Computed values

a rhombohedral Sr2PdZn(11-20) slab (R3m) (film thickness 6.6 Å) was studied in GGA-PBEsol, where its specific surface energy equals 0.69 J m-2.